DFT results

formula; space group; system; experiment; functional; remark; result
ZrHf2SeS5; Cm, #8; -; -; r2SCAN meta-GGA; doubtful: it includes the strain energy of another functional's geometry; formation enthalpy -1.79 eV/atom
silver metaborate; I-42d, #122; P substitutional on O, site fraction 1/16; -; r²SCAN+D3(BJ); -; "M_tot per cell 0.981 Bohr magnetons; highest spin magnetic moment among all atomic sites 0.147 Bohr magnetons"
silver thioarsenate; I-42m, #121; -; -; PET-OMat-S+D3(BJ) (machine-learned potential); -; formation enthalpy -0.12 eV/atom
Mn2Fe3Pd3Ni2; P4mm, #99; -; -; SevenNet-0 (machine-learned potential); "not the ground state; doubtful: it relaxed to a cell whose proportions differ from the given one's by over 8%"; volume per atom 12.6 Å³ per atom
Ir5RhAl6; Cmmm; -; -; r2SCAN meta-GGA; -; "cell parameter a 4.232 angstrom; lattice parameter b 12.70 angstrom; unit-cell parameter c 5.972 angstrom"
Cu2CdSiS4; Pmn2_1, #31; Ge substitutional on S (site 3 of 3), 12.5% Ge doping; undoped Cu2CdSiS4 (orthorhombic, Pmn21): band gap 2.45 eV; r2SCAN meta-GGA; -; "computed maximum gap around the Fermi energy 0.735 eV; computed energy gap between occupied and unoccupied states 0.190 eV"
Sc3Cu4Si2; P-62m, #189; (10-10) surface plane, slab thickness = 21.9 Å; -; vdW-DF2; -; work function 3.83 eV
SrAg9Zn3; P-1, #2; neutral missing Ag atom (12-fold site), 26-atom supercell; -; HSE06 hybrid DFT; -; density of states N(E) averaged over approximately EF ± 0.4 eV 0.300 states/eV per atom
ScRh2Si2; I4/mmm, #139; (100) surface plane, slab thickness = 7.9 Å; -; DFT-LDA; -; specific surface energy 2.44 J/m²
TaNi8; I4/mmm, #139; Au substitutional on Ni (next to 11 Ni and 1 Ta), site fraction 1/24; -; PET-OMat-S (machine-learned potential); -; substitutional energy 0.42 eV
RhCoAl2; Fm-3m; neutral Rh-on-Co antisite, 32-atom cell; -; r²SCAN+rVV10; doubtful; density of states N(E) averaged over approximately EF ± 0.4 eV 0.347 states/eV per atom
Ti3Ta2Ge3; P6_3/mcm, #193; neutral missing Ti atom, 32-atom supercell, referenced to the pure elements; -; HSE06 hybrid DFT; doubtful: it includes the strain energy of another functional's geometry; formation energy E_f 2.65 eV
K4AgAuP2; C2/m, #12; neutral missing P atom, 32-atom supercell, referenced to the pure elements; -; DFT (PBEsol); -; formation energy E_f 2.79 eV
BaSr3Zn2; C2/m, #12; (110) surface plane, slab thickness = 12.8 Å; -; r²SCAN+D3(BJ)-ATM; -; density of states N(E) averaged over approximately EF ± 0.2 eV 1.163 states/eV per atom
Pt3Zn2; R-3m, #166; (10-11) surface plane, slab thickness = 4.8 Å; -; HSE06 hybrid DFT; -; computed energy band gap 0.00 eV
ZrNiGe; Pnma, #62; (001) surface plane, slab thickness = 10.9 Å; -; DFT (PBEsol); -; specific surface energy 2.58 J/m²
VRh5; Cmmm, #65; -; -; r2SCAN meta-GGA; -; volume per atom 13.5 Å³ per atom
ScCuSSe; C2/m, #12; (100) surface plane, slab thickness = 18.6 Å; -; HSE06 hybrid DFT; -; specific surface energy 0.32 J/m²
marcasite-type nickel diselenide; -; (001) surface plane, slab thickness = 9.1 Å; -; DFT (PBEsol); -; density of states N(E) averaged over approximately EF ± 0.2 eV 0.696 states/eV per atom
SrLaPd2As2; Imm2, #44; -; -; SevenNet-0 (machine-learned potential); -; "Hill-averaged shear modulus GH 23.69 GPa; Hill-averaged Young's modulus 64.28 GPa; maximum zone-centre phonon frequency ω_max of the modelled cell 175.8 cm⁻¹; mixing energy relative to LaPdAs and SrPdAs in the P63/mmc structure -0.256 meV per atom; ν (Hill average) 0.357; longitudinal wave velocity of the polycrystalline aggregate 3.900 km/s"
PdZn8; I4/mmm, #139; (100) surface plane, slab thickness = 8.1 Å; -; HSE06 hybrid DFT; doubtful: it includes the strain energy of another functional's geometry; specific surface energy 0.93 J/m²
Ga2PSb; I-42d, #122; -; -; DFT (PBEsol); -; "computed maximum gap around the Fermi energy 0.785 eV; computed energy gap between occupied and unoccupied states 0.785 eV"
Sc6GaN7; I4/mmm, #139; C substitutional on N (site 1 of 4), 2.86% C doping; -; HSE06 hybrid DFT; doubtful: the cells may differ in a second way, such as a distortion that only some of them made, so their differences needn't come from the stated change; computed maximum gap around the Fermi energy 0.782 eV
WMo2Ru5; Fmm2, #42; -; -; LDA (VWN); -; density of states N(E) averaged over approximately EF ± 0.4 eV 0.845 states/eV per atom